Computed values

crystal & system & method & result \\
\hline
antipolar orthorhombic (Pbca) HfO2 with N on 1.56% of the anion sites and F on 1.56% of the anion sites & Hf$_{32}$O$_{62}$NF periodic cell, no epitaxial constraint, relaxed lattice & r2SCAN+rVV10 & average Bader charge of Hf 2.73 e; average Bader charge of O -1.37 e; average Bader charge of N -1.72 e; average Bader charge of F -0.82 e \\
polar orthorhombic (Pca21) Hf0.5Zr0.5O2 with N on 3.12% of the anion sites and compensating vacancies on 1.56% of the O sites & clamped to the polar phase's (111) plane at 0% biaxial strain, in its own lowest orientation, one quasi-random Hf16Zr16O61N2 cell & r2SCAN+rVV10 & average Bader charge of Hf 2.72 e; average Bader charge of Zr 2.67 e; average Bader charge of O -1.36 e; average Bader charge of N -1.71 e \\